At the r2SCAN molecular dynamics level, one impact of a neutral 25 eV Br atom on bare Si(100) p(2x2) slab with tilted dimers (incident at 90° to the surface plane, undeflected path 1.79 and 0.84 Å from Si atoms at the top and 1.4 Å below it, respectively, target temperature 0 K, depth increasing inward from the highest host atom) (remark: one trajectory, not a mean) shows a kinetic energy of the projectile (at 41.1 fs) of 20.39 eV, a kinetic energy of the projectile (at 50.6 fs) of 14.57 eV, a kinetic energy of the projectile (at 166.2 fs) of 0.23 eV, a kinetic energy of the projectile (at 361.2 fs) of 1.22 eV, a kinetic energy of the projectile (at 511.2 fs) of 1.47 eV and a kinetic energy of the projectile (at 694.2 fs) of 0.95 eV.
At the r2SCAN molecular dynamics level, one impact of a neutral 25 eV Kr atom on amorphous SiO2 with 1.4 free OH per nm² (incident along the normal, on a line that passes 0.34 Å from O 0.6 Å below the top and 1.46 Å from Si 1.2 Å below the top, slab at 0 K, at the moment of the greatest force on the projectile) (remark: the total energy wasn't well conserved; one trajectory, not a mean; a learned potential made the glass) shows a kinetic energy of the projectile of 15.56 eV.
At the r2SCAN molecular dynamics level, one impact of a neutral 25 eV Ar atom on rearranged form of amorphous Al2O3 with F (incident along the normal, aimed at a point 0.1 Å from the middle of the widest gap between the top atoms, on a line that passes 0.39 Å from Al 1.4 Å below the top and 1.55 Å from O 0.9 Å below the top, slab at 0 K, depths below the host's highest atom, negative above it) (remark: one trajectory, not a mean; a learned potential made the glass) shows a kinetic energy of the projectile (at 55.5 fs) of 1.57 eV, a kinetic energy of the projectile (at 76.1 fs) of 1.99 eV, a kinetic energy of the projectile (at 118.1 fs) of 2.08 eV, a kinetic energy of the projectile (at 138.3 fs) of 2.07 eV, a kinetic energy of the projectile (at 158 fs) of 2.06 eV and a kinetic energy of the projectile (at 199.7 fs) of 2.04 eV.
At the r2SCAN molecular dynamics level, one impact of a neutral 50 eV Ar atom on bare Cu(111) (incident along the normal, on a line that passes 1.39 Å from Cu at the top and 1.43 Å from Cu at the top, slab at 0 K, depths below the host's highest atom, negative above it) (remark: one trajectory, not a mean) shows a kinetic energy of the projectile (at 0.8 fs) of 50.03 eV, a kinetic energy of the projectile (at 5 fs) of 49.96 eV, a kinetic energy of the projectile (at 9.2 fs) of 49.58 eV, a kinetic energy of the projectile (at 13.4 fs) of 47.99 eV, a kinetic energy of the projectile (at 17.8 fs) of 42.16 eV and a kinetic energy of the projectile (at 22.7 fs) of 26.53 eV.